Ca₂Sc₂Si₂O [I4/mmm, no. 139] by r2SCAN => Ca 3d projected DOS at the Fermi level (states/eV per Ca atom) 0.023, Sc 3d projected DOS at the Fermi level (states/eV per Sc atom) 0.12, Si 3p projected DOS at the Fermi level (states/eV per Si atom) 0.15, O 2p projected DOS at the Fermi level (states/eV per O atom) 0.018
Y₅Co₂In₄ [Pbam, no. 55] by r2SCAN => shortest Y–Co bond length 2.79 Å, shortest Co–In bond length 2.82 Å, shortest Y–In bond length 3.15 Å
Sr2V(BO3)2 [R-3m] by r2SCAN+U => principal component of the electric field gradient at the strontium site 9.33 ×10²¹ V/m², electric field gradient asymmetry η at the strontium nucleus 0.00, magnitude of the Sr quadrupole coupling constant 68.8 MHz, highest NQR transition frequency for Sr 11.5 MHz, principal component of the electric field gradient at the vanadium site -0.51 ×10²¹ V/m², electric field gradient asymmetry η at the vanadium nucleus 0.02
BiMgRuO₆ [P3̄1c, no. 163] by HSE06 => theoretical smallest direct gap 1.82 eV
LuSI [Pmmn] by r2SCAN+rVV10 => C11 73.1 GPa, C12 17.8 GPa, C13 8.7 GPa, C22 108 GPa, C23 12.9 GPa, C33 17.3 GPa
Ni₄CoPdSe₈ [F4̄3m, no. 216] by r2SCAN => total magnetic moment per atom 0.02 μB per atom
RbLiYI₅ [C2/c, no. 15] by r2SCAN+rVV10 => magnitude of the Li quadrupole coupling constant 0.022 MHz, highest NQR transition frequency for Li 0.012 MHz, principal component of the electric field gradient at the yttrium site 2.15 ×10²¹ V/m², electric field gradient asymmetry η at the yttrium nucleus 0.66
Zr₄Zn [I4/m, no. 87] by r2SCAN => shortest Zr–Zr distance 2.97 Å, shortest Zr–Zn bond length 2.98 Å
CaCoNiAs₂ [I4̄m2, no. 119] by r2SCAN => C11 191 GPa, C12 43.4 GPa, C13 60.7 GPa, C33 101 GPa, C44 63.4 GPa, C66 53.3 GPa
La₄Rh₂Au₅ [P2/m, no. 10] by r2SCAN (remark: metallic, and in good metals electrons carry most of the heat) => Pugh's ratio B/G 3.04, longitudinal wave speed c_L 2.95 km/s, v_t 1.41 km/s, mean sound velocity v_m 1.59 km/s, Debye temperature 163 K, theoretical minimum κ_L 0.38 W/(m·K)
LaZnSb [P3m1, no. 156] by r2SCAN+rVV10 => La 5d projected DOS at the Fermi level (states/eV per La atom) 0.041, La 4f projected DOS at the Fermi level (states/eV per La atom) 0.008, Zn 3d projected DOS at the Fermi level (states/eV per Zn atom) 0.00, Sb 5s projected DOS at the Fermi level (states/eV per Sb atom) 0.003, Sb 5p projected DOS at the Fermi level (states/eV per Sb atom) 0.007
CoNi [C2, no. 5] by r2SCAN => average volume of cobalt atoms by Bader partitioning 10.5 Å^3, average volume of nickel atoms by Bader partitioning 10.7 Å^3
Sc₆Cu₅Ag [Cmmm, no. 65] by r2SCAN => C11 152 GPa, C12 56.1 GPa, C13 75.7 GPa, C22 154 GPa, C23 74.5 GPa, C33 133 GPa
RuRhPt₂ [Cm, no. 8] by r2SCAN => mean net atomic charge of Ru from Bader analysis 0.36 e, mean net atomic charge of Rh from Bader analysis 0.12 e, mean net atomic charge of Pt from Bader analysis -0.24 e
Y₆SnSe₂S₃ [C2/m, no. 12] by r2SCAN => Fermi-level density of states 0.31 per eV per atom
MoRu₂Zn [Fm3̄m, no. 225] by r2SCAN => V/N 14.0 A^3/atom
Pd5Cu4In [P4/mmm] by r2SCAN => Pd 4d electron count per atom (filled states) 9.5, DOS-weighted average of E − E_F over occupied Pd 4d states -2.80 eV, Cu 3d electron count per atom (filled states) 9.8, DOS-weighted average of E − E_F over occupied Cu 3d states -2.07 eV, In 5s electron count per atom (filled states) 1.0, DOS-weighted average of E − E_F over occupied In 5s states -6.92 eV
Y₃ZnS₂ [Immm, no. 71] by r2SCAN => imaginary dielectric function ε_2 (interband only) at 3 eV 6.4, imaginary dielectric function ε_2 (interband only) at 5 eV 5.0
Fe₂NiGa [I4/mmm, no. 139] by r2SCAN => bare plasma frequency ω_pl 6.00 eV, root-mean-square Fermi velocity 4.01 ×10⁵ m/s, ρλ 8.03 ×10⁻¹⁶ Ω m², ω_p,min 5.86 eV, highest plasma frequency ω_p in any direction 6.26 eV, ρλ product along the best axis 8.01 ×10⁻¹⁶ Ω m²
Mg4Pd2CuAu [R-3m] by r2SCAN => mean net atomic charge of Mg from Bader analysis 1.59 e, mean net atomic charge of Pd from Bader analysis -1.69 e, mean net atomic charge of Cu from Bader analysis -1.13 e, mean net atomic charge of Au from Bader analysis -1.84 e
LaAuSnS [R3̄m, no. 166] by r2SCAN+rVV10 (remark: metallic, and in good metals electrons carry most of the heat) => Pugh's ratio B/G 4.75, longitudinal wave speed c_L 3.39 km/s, v_t 1.38 km/s, mean sound velocity v_m 1.56 km/s, Debye temperature 155 K, theoretical minimum κ_L 0.38 W/(m·K)
Sr₂YSe₃ [P3̄m1, no. 164] by r2SCAN+rVV10 => unscreened free-electron (Drude) plasma energy 3.10 eV, minimum Drude plasma frequency over polarization directions 1.50 eV, energy of the lowest plasmon mode 1.67 eV, onset of interband transitions 0.82 eV, optical transparency window width ΔE above the plasmon 1.69 eV, solar-weighted absorptance of an optically thick sample 65 %
K₃Cu₂Br₂Cl₅ [I4/mmm, no. 139] by r2SCAN => average on-site plus induced spin moment μ_s per Cu 0.55 μB
Mg₂OsH₆ [Fm3̄m, no. 225] by r2SCAN => shear modulus G 58.9 GPa, Young's modulus (Y) 143 GPa, ν 0.22, ρ_calc 5.55 g/cm^3, bulk modulus 83.7 GPa, universal anisotropy factor A_U 0.00
Sr6PdPt2 [P-31m] by r2SCAN => reflectance at 450 nm 33 %, reflectance at 550 nm 53 %, reflectance at 633 nm 59 %, reflectance at 650 nm 59 %
ZrTa₅C₆ [C2/m, no. 12] by r2SCAN => Zr 4d projected DOS at the Fermi level (states/eV per Zr atom) 0.31, Ta 5d projected DOS at the Fermi level (states/eV per Ta atom) 0.44, C 2p projected DOS at the Fermi level (states/eV per C atom) 0.15
Zr2V2Rh [I4/mmm] by r2SCAN => average volume of zirconium atoms by Bader partitioning 15.3 Å^3, average volume of vanadium atoms by Bader partitioning 16.6 Å^3, average volume of rhodium atoms by Bader partitioning 22.6 Å^3
Pb₃Po₂I₂ [C2/m, no. 12] by r2SCAN+rVV10 => enthalpy of formation -0.48 eV per atom
LaMg2Rh2 [P4/mbm] by r2SCAN => La 5d projected DOS at the Fermi level (states/eV per La atom) 0.52, La 4f projected DOS at the Fermi level (states/eV per La atom) 0.046, Rh 4d projected DOS at the Fermi level (states/eV per Rh atom) 0.19
CaLu2S4 [Pnma] by r2SCAN => C44 26.1 GPa, C55 38.7 GPa, C66 48.6 GPa
SrIr₄B₄ [P4₂/n, no. 86] by r2SCAN => shear modulus G 86.1 GPa, Young's modulus (Y) 230 GPa, ν 0.33, ρ_calc 12.8 g/cm^3, bulk modulus 226 GPa, universal anisotropy factor A_U 0.32
Rb₂TmYTe₄ [P2/m, no. 10] by r2SCAN+rVV10 (remark: 4f levels left out) => ΔE_hull 0.0 meV atom⁻¹, ρ_calc 5.37 g/cm^3